Calculations on an ordered monolayer of the phosphonic acid C11H26NO3P (R-PO(OH)2 → RPO3H* + H*, R = 11-aminoundecyl, H* on a surface anion) on bare wurtzite ZnO(10-10) (2.39 molecules per nm², 2 per cell) with optB88-vdW on rev-vdW-DF2 geometries (remark: not checked against measurements; protons moved, so the layer isn't quite the equation's product) yield a reaction energy per molecule (from the uncoated surface and the gas, negative if favourable) of -4.54 eV.

Calculations on an ordered monolayer of the thiol C18H38S (R-SH → RS* + ½ H2, R = octadecyl) on uncovered β-Mo₂N (001) surface (Γ = 3.69 molecules nm⁻², 2/cell) with optB88-vdW on rev-vdW-DF2 geometries (remark: not checked against measurements; r2SCAN+rVV10's magnetism here may be an artefact; the uncoated surface has a lower, rebuilt form) yield a reaction energy per molecule (from the uncoated surface and the gas, negative if favourable) of -4.18 eV.

With optB88-vdW on rev-vdW-DF2 geometries, we obtain for an ordered monolayer of the amine C18H39N (R-NH2 → RNH2*, R = octadecyl) on clean Ag(111) (Γ = 3.97 molecules nm⁻², 2/cell) (remark: not checked against measurements; not every molecule is bonded to the surface) a reaction energy per molecule (from the uncoated surface and the gas, negative if favourable) of -2.58 eV.

Calculations on an ordered monolayer of the alkene C13H24 (Ge-H* + R-CH=CH2 → Ge-CH2CH2R*, R = undec-10-enyl) on (2×1) phase of H on Ge(100) with all dimers doubly occupied (one H per dimer atom) (Γ = 3.13 molecules nm⁻², 1/cell) with BEEF-vdW on rev-vdW-DF2 geometries (remark: not checked against measurements) yield a reaction energy per molecule (from the uncoated surface and the gas, negative if favourable) of -1.75 eV.

With rev-vdW-DF2, we obtain for an ordered monolayer of the amine C6H7N (R-NH2 → RNH2*, R = phenyl) on clean Cu(100) (Γ = 4.51 molecules nm⁻², 2/cell) (remark: not checked against measurements; not every molecule is bonded to the surface) a reaction energy per molecule (from the uncoated surface and the gas, negative if favourable) of -0.90 eV and a reaction energy per area (from the uncoated surface and the gas, negative if favourable) of -4.1 eV/nm².

Calculations on an ordered monolayer of the carboxylic acid C8H8O2 (R-COOH → RCOO* + H*, R = benzyl, H* on a surface anion) on bare (0001) surface of α-Al₂O₃ (Γ = 3.41 molecules nm⁻², 2/cell) with optB88-vdW on rev-vdW-DF2 geometries (remark: not checked against measurements) yield a reaction energy per molecule (from the uncoated surface and the gas, negative if favourable) of -3.00 eV.

Calculations on an ordered monolayer of the phosphonic acid C11H25O3P (R-PO(OH)2 → RPO3H* + ½ H2, R = undecyl) on clean Ni(111) (Γ = 3.85 molecules nm⁻², 1/cell) with BEEF-vdW on rev-vdW-DF2 geometries (remark: not checked against measurements) yield a reaction energy per molecule (from the uncoated surface and the gas, negative if favourable) of -1.47 eV and a work function of the uncoated surface of 5.28 eV.

With rev-vdW-DF2, we obtain for an ordered monolayer of the phosphonic acid C11H25O3P (R-PO(OH)2 → RPO3H* + H*, R = undecyl, H* on a surface anion) on unfunctionalized AlN(101̄0) (Γ = 4.32 molecules nm⁻², 2/cell) (remark: not checked against measurements; protons moved, so the layer isn't quite the equation's product; the molecules pull a cation off the surface, and may etch it) a reaction energy per molecule (from the uncoated surface and the gas, negative if favourable) of -6.42 eV and a reaction energy per area (from the uncoated surface and the gas, negative if favourable) of -27.7 eV/nm².

Calculations on an ordered monolayer of the thiol C6H5F9S (R-SH → RS* + H*, R = 1H,1H,2H,2H-perfluorohexyl, H* on a surface anion) on bare rutile SnO2(110) (2.33 molecules per nm², 1 per cell) with rev-vdW-DF2 (remark: not checked against measurements; sensitive to the slab's thickness) yield a reaction energy per molecule (from the uncoated surface and the gas, negative if favourable) of -2.33 eV and a reaction energy per area (from the uncoated surface and the gas, negative if favourable) of -5.4 eV/nm².

With r2SCAN+rVV10 on rev-vdW-DF2 geometries, we obtain for an ordered monolayer of the aminosilane C16H34F3NSi (O-H* + R-SiMe2(NMe2) → O-SiMe2R* + HNMe2, R = 12,12,12-trifluorododecyl) on 4H-SiC(0001) surface with 1 ML OH (one per outermost Si atom) (Γ = 3.05 molecules nm⁻², 1/cell) (remark: not checked against measurements; on the hexagonally stacked one of this polytype's two terraces; the reference surface relaxed to a lower form) a reaction energy per molecule (from the uncoated surface and the gas, negative if favourable) of -0.99 eV.